Ba2ScPaO6 [No. 225] was studied in r²SCAN, where its average volume per atom equals 16 Å³/atom.

Within r2SCAN, against HSE06's band edges, the S_i defect in Zn2HfO4 [No. 12] is found to have a donor level below the CBM of 2.67 eV, an acceptor charge transition level referenced to the VBM of 2.95 eV and a deepest defect transition level, from the nearer of the VBM and CBM of 1.88 eV.

silver tetrachloroaurate [No. 15] was studied in r2SCAN+D4, where its static dielectric constant equals 6.

Within r²SCAN, Ba8Zn7Tc(CO3)8F16 [No. 174] is found to have a ρ of 4.99 g/cc and a cohesive energy of 5.26 eV per atom.